DFT results

[r2SCAN+U] BiMnB2O6 (space group P-1): isochoric specific heat capacity (298 K) = 0.427 kJ/(kg K)
[r2SCAN+rVV10] intermetallic SrCaMgBi2 (space group Cmc21): isochoric specific heat capacity (298 K) = 0.211 kJ/(kg K)
[r2SCAN+rVV10] strontium calcium telluride Sr5CaTe6 (space group C2/m): isochoric specific heat capacity (298 K) = 0.235 kJ/(kg K)
[r2SCAN+rVV10] Ba2GeAs2 (space group P21/c): isochoric specific heat capacity (298 K) = 0.242 kJ/(kg K)
[r2SCAN+U] SrCrP2O7 (space group P21/c): isochoric specific heat capacity (298 K) = 0.580 kJ/(kg K)
[DFT-r2SCAN] CsIO4 (space group Pnma): isochoric specific heat capacity (298 K) = 0.368 kJ/(kg K)
[r2SCAN+U] copper manganese oxide Cu2Mn3O8 (space group C2/m): isochoric specific heat capacity (298 K) = 0.557 kJ/(kg K)
[DFT-r2SCAN] CaTiB2O6 (space group R-3): isochoric specific heat capacity (298 K) = 0.764 kJ/(kg K)
[DFT-r2SCAN] Ca2MgO3 (space group P-3m1): isochoric specific heat capacity (298 K) = 0.800 kJ/(kg K)
[DFT-r2SCAN] Rb5(HF2)F4·2H2O (space group Pccn): isochoric specific heat capacity (298 K) = 0.553 kJ/(kg K)
[r2SCAN+rVV10] Zn2AuGaTe4 (space group I-42m): isochoric specific heat capacity (298 K) = 0.212 kJ/(kg K)
[DFT-r2SCAN] MgSO4 (space group Cmcm): isochoric specific heat capacity (298 K) = 0.782 kJ/(kg K)